- Ge3S2Se3Te, sheet: PBE+D3(BJ) near-Fermi-level density of states (DOS, window half-width ≈ 0.4 eV) 0.270 states/eV per atom
- Sn4SiGe3 [No. 6], V_Ge^0 center (site 3 of 3), 32-atom supercell: DFT (PBEsol) near-Fermi-level density of states (DOS, window half-width ≈ 0.4 eV) 0.263 states/eV per atom
- HfW3Al2C2 [No. 156]: DFT-LDA near-Fermi-level density of states (DOS, window half-width ≈ 0.4 eV) 0.427 states/eV per atom
- NiAgCu2Al2 [P4mm], Au substituting for Ni, 1 in 4: WC near-Fermi-level density of states (DOS, window half-width ≈ 0.4 eV) 0.292 states/eV per atom
- HfZrAs2 [P-6m2]: DFT (PBE) near-Fermi-level density of states (DOS, window half-width ≈ 0.4 eV) 0.336 states/eV per atom
- Sn3Si5C4 [Pm]: DFT (PBEsol) near-Fermi-level density of states (DOS, window half-width ≈ 0.4 eV) 0.284 states/eV per atom
- TiNb2MoSi8 [No. 21]: DFT (r2SCAN) near-Fermi-level density of states (DOS, window half-width ≈ 0.4 eV) 0.340 states/eV per atom
- SrCuNiAs2 [No. 119], Bi_As center, substitution level 1/10: DFT (r2SCAN) near-Fermi-level density of states (DOS, window half-width ≈ 0.4 eV) 0.401 states/eV per atom